Fe7InC2 (Fm-3m) was studied in DFT (PBEsol), where its E_form equals 0.05 eV atom⁻¹.
Within DFT (r2SCAN), Mo on the Al site in MoSi2-type Au2Al (1-in-9 replacement) is found to have a D(E) averaged from about 0.4 eV below to about 0.4 eV above E_F of 0.242 states/eV per atom, a spin polarization P close to the Fermi level of 5.89 % and a maximum atom-resolved spin moment of 1.246 Bohr magnetons.
Within HISS, a neutral In-on-Hf antisite in Hf2Zr2Co2In5 (P2/m) (33-atom cell) is found to have a D(E) averaged from about 0.4 eV below to about 0.4 eV above E_F of 0.318 states/eV per atom.
Within DFT (PBEsol), the (100) surface of LaGe (Cmcm) (6.8 Å film) is found to have a D(E) averaged from about 0.2 eV below to about 0.2 eV above E_F of 0.937 states/eV per atom.
Zn on the Hg site in AgHg2AlSe4 (I-42m, no. 121) (1-in-8 replacement) was studied in DFT-LDA (remark: doubtful: it includes the strain energy of another functional's geometry), where its energy of substitution equals -0.93 eV.
Within DFT (PBEsol), Sc2GaAl2N5 (F222, no. 22) (remark: doubtful: it relaxed to a cell whose proportions differ from the given one's by over 8%) is found to have a mean atomic volume of 12.1 Å3/atom.
Within MACE-MPA-0 (machine-learned potential), B on the C site (next to 4 Nb and 2 V) in Nb4VC5 (C2/m, no. 12) (1-in-15 replacement) is found to have an energy of substitution of -0.32 eV.
Within DFT-LDA, the ScTiN (010) surface (Pnma, no. 62) (9.4 Å thick layer) is found to have an E_vac − E_F of 3.01 eV.
the HgSb2 (110) surface (I41/amd, no. 141) (10.3 Å thick layer) was studied in DFT (r2SCAN), where its theoretical electronic band gap equals 0.00 eV.
Within RPA@r2SCAN, Ni3PdTi4 (Cm, no. 8) (remark: doubtful: it includes the strain energy of another functional's geometry) is found to have an E_form of -0.36 eV atom⁻¹.
Within HISS, the (100) surface of MnCo5Ga2 (I4/mmm) (4.0 Å film) is found to have a theoretical electronic band gap of 0.00 eV.
Within LAK, Zr2Al2Si2C5 (R-3m, no. 166) is found to have a D(E) averaged from about 0.4 eV below to about 0.4 eV above E_F of 0.122 states/eV per atom.